Crystal & Space group & Theory & Density of states within about 0.4 eV of the Fermi level [states/eV per atom] \\
\hline
TiRuWN3 & Pm & r²SCAN+rVV10 & 0.393 \\
Ga4Al4N7As & Pm & DFT-PBE & 0.053 \\